r²SCAN predicts that GeBAsO6 (Cc) has a shear modulus μ of 46 GPa and a tensile modulus of 107 GPa.